As1 Ga2 In2 Sb3 (Pmm2), under biaxial strain of -1% in the (100) plane; r2SCAN (remark: doubtful: the gap is so narrow that the bands may be crossed or inverted); computed smallest direct gap: 0.062 eV